According to B2GP-PLYP-D3(BJ)//ωB97X-D3(BJ), gaseous PdCl2(cod) (name: dichloro(1,5-cyclooctadiene)palladium) (remark: not checked against measurements) has a vertical ionization energy of 9.08 eV, an adiabatic ionization energy of 8.56 eV, a vertical electron affinity of 1.20 eV, an adiabatic electron affinity (the anion is rearranged) of 1.72 eV and an anion vertical detachment energy (the anion is rearranged) of 3.23 eV.
According to B2GP-PLYP-D3(BJ)//ωB97X-D3(BJ), gaseous Mn(OH)(acac) (name: (acetylacetonato)(hydroxo)manganese) (remark: not checked against measurements; spin-contaminated; an electronic state is unsure) has a vertical ionization energy of 8.82 eV.
At the B2GP-PLYP-D3(BJ)//ωB97X-D3(BJ) level, gaseous AsMe2(NiPr2) (name: (diisopropylamino)dimethylarsine) (remark: not checked against measurements) shows a vertical ionization energy of 7.46 eV.
At the r2SCAN-D4//ωB97X-D3(BJ) level, gaseous TeCl(NHtBu) (name: (tert-butylamido)chlorotellurium) (remark: not checked against measurements) shows a vertical ionization energy of 7.98 eV, a vertical electron affinity of 0.20 eV, an adiabatic electron affinity of 1.59 eV and an anion vertical detachment energy of 2.71 eV.